Calculated properties

At the r2SCAN+rVV10 level, C4H5O3F3 (C2) shows a nearest neighbours (H–O) of 0.98 Å, a nearest neighbours (C–H) of 1.09 Å, a nearest neighbours (C–O) of 1.22 Å and a nearest neighbours (C–F) of 1.34 Å.
According to r2SCAN meta-GGA, Tb3Cu4Si4 (Immm) has a nearest neighbours (Si–Si) of 2.40 Å, a nearest neighbours (Cu–Si) of 2.45 Å, a nearest neighbours (Tb–Si) of 2.92 Å and a nearest neighbours (Tb–Cu) of 2.94 Å.
At the r2SCAN+rVV10 level, La4Ag5Sb7 (I-42m) shows a nearest neighbours (Ag–Sb) of 2.86 Å, a nearest neighbours (Sb–Sb) of 3.09 Å and a nearest neighbours (La–Sb) of 3.24 Å.
According to r2SCAN+rVV10, KTi2Se4 (P2/m) has a nearest neighbours (Ti–Se) of 2.56 Å and a nearest neighbours (K–Se) of 3.24 Å.
At the r2SCAN meta-GGA level, Y2Pd4AuGe3 (P-4m2) shows a nearest neighbours (Pd–Ge) of 2.38 Å, a nearest neighbours (Pd–Au) of 2.69 Å and a nearest neighbours (Y–Pd) of 3.07 Å.
At the r2SCAN meta-GGA level, Ce3PrPm2N6 (C2/m) shows a nearest neighbours (Ce–N) of 2.48 Å, a nearest neighbours (Pm–N) of 2.57 Å and a nearest neighbours (Pr–N) of 2.61 Å.
At the r2SCAN+rVV10 level, CsRuBr6 (F-43m) shows a nearest neighbours (Ru–Br) of 2.47 Å and a nearest neighbours (Cs–Br) of 3.68 Å.
According to r2SCAN meta-GGA, AcMg2Au (Cmcm) has a nearest neighbours (Mg–Au) of 2.82 Å and a nearest neighbours (Ac–Au) of 3.16 Å.